{"formula": "monoclinic Pd₂IrPtGe₄", "sg": "#6", "xc": "MACE-MPA-0 (machine-learned potential)", "lowest optical phonon at the zone centre (negative if imaginary) [cm⁻¹]": 64.90}